At the GW (G0W0 from PBEsol) level, zincblende GaP [F-43m] shows a computed VBM–CBM gap of 2.1 eV. Experimentally, it has a band gap of 2.24 eV (sphalerite, 298 K).

At the HSE06@PBE level, Mg2SiGeN4 [Pc] shows a computed VBM–CBM gap of 4.9 eV.

According to DFT-PBEsol, B20 MnSi [P213] has a density of states within about 0.2 eV of the Fermi energy of 0.656 states/eV per atom, a spin polarization P close to the Fermi level of -46.71 % and a maximum site-projected spin moment of 1.016 μB. Experiment gives MnSi (P213) an ordered moment of 0.4 μB (cubic B20, for Mn, helimagnetic ordered state).

According to PBE+D3(BJ), an atomically thin sheet of GeP [C2/m] (2 monolayers) (remark: doubtful: the k-mesh, or the interpolation on it, may be too coarse) has a valence band maximum below the vacuum level of 4.9 eV.

At the DFT-r2SCAN level, the (100) surface of Zr2Ti2NbN5 [C2/m] (8.9 Å film) shows a density of states within about 0.2 eV of the Fermi energy of 0.460 states/eV per atom.

According to DFT-PBE, the (0001) surface of hcp Cu [P63/mmc] (4.1 Å film) has a density of states within about 0.2 eV of the Fermi energy of 0.349 states/eV per atom.

According to DFT-r2SCAN, trirutile FeTa2O6 has a maximum site-projected spin moment of 3.661 μB. In experiments on it, the ordered moment is 4.08 μB (for Fe).

At the DFT (LDA) level, substitutional phosphorus on the carbon site (PC) in HfZrC2 [R-3m] (1 out of 14) (remark: doubtful: it includes the strain energy of another functional's geometry) shows a substitution energy E_sub of 0.2 eV.